First-principles data

amorphous InGaZnO4, In atom (neighbours O at 2.13, 2.17, 2.19, 2.20 and 2.26 Å; H at 1.97 Å; nearest metal Zn at 3.14 Å; 1.97 Å from the defect) at an O vacancy holding one H (charge +1; as H on metal; the missing O was bonded to 3 In and 1 Ga; nearest metals In at 2.1 Å, In at 2.2 Å, Ga at 2.3 Å, In at 2.3 Å and Ga at 3.3 Å) | LAK on r²SCAN geometries (remark: such values missed their lab check, which had only other elements; a learned potential made the glass) | ¹¹⁵In C_Q: -111 MHz | asymmetry η_Q of the quadrupole coupling tensor: 0.16